Calculated properties

harmonic transition-state theory on optB88-vdW//rev-vdW-DF2 run on conversion of adsorbed CoH(PF3)4 and adsorbed hydrogen into adsorbed Co(PF3)4 and adsorbed H2 on Al/Co-terminated CoAl(110) (remark: the same calculation in rev-vdW-DF2 missed its lab check on barriers; only an estimate, as no saddle converged) finished: 200 °C forward rate constant per site at unit coverages, log10(k/s⁻¹) = 5.9, 300 °C forward rate constant per site at unit coverages, log10(k/s⁻¹) = 7.1, 400 °C forward rate constant per site at unit coverages, log10(k/s⁻¹) = 8.0, lg(k_rev/s⁻¹) at 300 °C, site-normalised, unit coverages = 3.6
harmonic transition-state theory on r2SCAN+rVV10//rev-vdW-DF2 run on MoO(OH)Cl2(ads) → MoOCl2(ads) + OH(ads) on Mo(110) (remark: the same calculation in rev-vdW-DF2 missed its lab check on barriers; the saddle has no imaginary mode on a rigid slab; further bonds break past the saddle) finished: base-10 logarithm of the forward reaction rate constant in s⁻¹ at 200 °C = 7.0, base-10 logarithm of the forward reaction rate constant in s⁻¹ at 300 °C = 8.0, base-10 logarithm of the forward reaction rate constant in s⁻¹ at 400 °C = 8.8, lg(k_rev/s⁻¹) at 300 °C, site-normalised, unit coverages = 5.9
harmonic transition-state theory on RPBE//rev-vdW-DF2 run on CH3C(C)C(CH)CH3(a) → CH3C(C)C(C)CH3(a) + H(a) on the Ru(0001) facet finished: base-10 logarithm of the forward reaction rate constant in s⁻¹ at 200 °C = 11.0, base-10 logarithm of the forward reaction rate constant in s⁻¹ at 300 °C = 11.4, base-10 logarithm of the forward reaction rate constant in s⁻¹ at 400 °C = 11.7, lg(k_rev/s⁻¹) at 300 °C, site-normalised, unit coverages = 8.2
harmonic transition-state theory on r2SCAN+rVV10//rev-vdW-DF2 run on reaction Al(CH3)3* → Al(CH3)2* + CH3* on Al/Ni-terminated NiAl(110) precovered with 0.6 iPr-amd per nm², 1.64 nm² cell, iPr-amd: N,N'-diisopropylacetamidinate (remark: the same calculation in rev-vdW-DF2 missed its lab check on clean surfaces' barriers; may be too fast, as any rise to the separated fragments isn't counted) finished: base-10 logarithm of the forward reaction rate constant in s⁻¹ at 200 °C = 12.2, base-10 logarithm of the forward reaction rate constant in s⁻¹ at 300 °C = 12.3, base-10 logarithm of the forward reaction rate constant in s⁻¹ at 400 °C = 12.4, log10 of the reactive uptake coefficient at 300 °C, excluding site blocking by the layer = 0.0